Task: estimate the PBEsol with ACBN0's U's result for ordered Mg0.25Zn0.75Se (space group I-42m, No. 121).
Answer: average ACBN0 Hubbard U on the p orbitals of the most electronegative anion 4.8 eV

Task: estimate the PBEsol with ACBN0's U's result for CuMnO2 (space group C2/m, No. 12).
Answer: average ACBN0 Hubbard U on the p orbitals of the most electronegative anion 5.6 eV